amorphous InGaZnO4 (a-InGaZnO4), O atom (bonded to 2 In and 1 Zn; 3.52 Å from the defect) at an O vacancy (charge +2; the missing O was bonded to 2 In, 1 Ga and 1 Zn; nearest metals Ga at 2.2 Å, Zn at 2.4 Å, In at 2.4 Å, In at 3.0 Å and Zn at 3.4 Å) | LAK on r2SCAN geometries (remark: such values missed their lab check; a learned potential made the glass) | ¹⁷O quadrupole coupling constant (C_Q) 3.68 MHz